[ωB97M-V//ωB97X-D3(BJ)] reaction GeCl3(NSi2H6)⁺(g) → GeCl3⁺(g) + NSi2H6(g) (remark: not checked against measurements): D(0 K) = 2.84 eV
[ωB97M-V//ωB97X-D3(BJ)] dissociation of gaseous AlF(OH)2⁻ into AlF(OH) and OH⁻ (remark: not checked against measurements): D(0 K) = 4.01 eV
[ωB97M-V//ωB97X-D3(BJ)] the gas-phase dissociation CF2=CFCH=CH2⁻ → CH2CCFCF2 + H⁻, parent molecule: 1,1,2-trifluoro-1,3-butadiene (remark: not checked against measurements): D(0 K) = 3.71 eV
[ωB97M-V//ωB97X-D3(BJ)] the gas-phase dissociation ReOCl3⁺ → ReCl3⁺ + O (remark: not checked against measurements): D(0 K) = 5.45 eV